First-principles data

Crystal & Space group & Case & Theory & Remark & Result \\
\hline
(100)-oriented Co2Ga2Sr surface & #129 & 4.2 Å film & HISS & - & density of states within about 0.2 eV of the Fermi energy 0.196 states/eV per atom; spin polarization P close to the Fermi level 12.72 %; maximum atom-resolved spin moment 1.961 Bohr magnetons \\
(110)-oriented Co2CrGe Heusler alloy surface & - & 6.0 Å film & hybrid DFT (HSE06) & - & density of states within about 0.2 eV of the Fermi energy 0.169 states/eV per atom; spin polarization P close to the Fermi level 71.26 %; maximum atom-resolved spin moment 3.418 Bohr magnetons \\
(001)-oriented C4NZr5 surface & #71 & 16.4 Å film & hybrid DFT (HSE06) & - & density of states within about 0.2 eV of the Fermi energy 0.174 states/eV per atom \\
(100)-oriented OSc2Zr surface & #65 & 9.5 Å film & DFT-LDA & - & density of states within about 0.2 eV of the Fermi energy 1.144 states/eV per atom \\
(110)-oriented Co3Hf2Zr surface & #123 & 8.8 Å film & rVV10 & - & density of states within about 0.2 eV of the Fermi energy 0.733 states/eV per atom; spin polarization P close to the Fermi level -0.33 % \\
(101)-oriented AlAu2La2 surface & #127 & 10.8 Å film & hybrid DFT (HSE06) & - & density of states within about 0.2 eV of the Fermi energy 0.521 states/eV per atom \\
LaIrAl3 & - & (100) film, about 9 Å thick, with Ga for the outermost Al & DFT (r2SCAN) & doubtful & density of states within about 0.2 eV of the Fermi energy 0.560 states/eV per atom \\
Ta3WMo & C2/m & (010) surface, 4.5 Å film & hybrid DFT (HSE06) & - & density of states within about 0.2 eV of the Fermi energy 0.918 states/eV per atom \\